Calculated properties

TASK predicts that a Si vacancy near the interface of SiO2 on Si0.75Ge0.25(001) strained to Si (4.8 Å into the Si0.75Ge0.25 from interface 2, at a site bonded to 1 Ge + 3 Si) (remark: one site in one model; one charge is only metastable; a nearby site is lower; a lower state of another sort isn't counted; the same calculation in HSE06 missed its lab check) has an energy of the +1/0 transition level relative to the valence-band edge of Si0.75Ge0.25 of -0.36 eV.
DFT-HSE06 gives a Si vacancy near the interface of coherently strained Si0.75Ge0.25 on a Si(001) substrate (2.1-Å depth into Si0.75Ge0.25 relative to interface 1, bonded to 4 Si atoms) (remark: one site in one model; this method missed its lab check) an energy of the -1/-2 transition level relative to the valence-band edge of Si0.75Ge0.25 of 0.63 eV, an EC − Et (-1/-2, Si0.75Ge0.25) of 0.28 eV, an ε(-1/-2) − E_VBM, Si of 0.89 eV and an energy from the -1/-2 defect level up to the conduction band minimum of silicon of 0.23 eV.
DFT-r2SCAN predicts that interstitial H near the interface of HfO2/SiO2 on Si0.75Ge0.25(001) strained to Si (0.4 Å into the Si0.75Ge0.25 from interface 4, the lower (001) face of Si0.75Ge0.25 against SiO2, bonded to 2 Si at charge +1, bonded to 1 Si at charge -1) (remark: one site in one model; one charge is only metastable; its depth differs with its charge; the same calculation in HSE06 missed its lab check) has an energy of the +1/-1 transition level relative to the valence-band edge of Si0.75Ge0.25 of -0.28 eV and an energy of the 0/-1 transition level relative to the valence-band edge of Si0.75Ge0.25 of -1.03 eV.